DFT results

Compound	Space group	System	Method	Remark	Result
diamond-cubic Ge	Fd-3m	N_Ge center, at the measured lattice, charge 0, spin 1/2, about C3v symmetry, nucleus: Ge with 1 N at 2.10 Å and 3 Ge at 2.50 Å, 3.44 Å from the atom with the most spin	HSE06 hybrid DFT	probably depends on the cell's size; sensitive to the k-mesh; rough, as it's sensitive to the k-mesh; the isotropic part lacks core polarization	principal HFCC A(⁷³Ge), smallest in magnitude -3.28 MHz; intermediate-magnitude principal value of the ⁷³Ge hyperfine tensor -3.28 MHz; ⁷³Ge principal hyperfine coupling constant (largest in magnitude) -10.7 MHz
unsupported (001) slab of rutile TiO2 (space group P42/mnm) containing 10 cation layers	-	double-sided adsorption, 4 NH3 per side per (2×2) cell of 84 Å²	one-shot HSE06 on r²SCAN+rVV10 orbitals and geometries	not checked against measurements; sensitive to the arrangement of H; the k-mesh can miss a band edge	ionisation energy (mean of both faces) 4.91 eV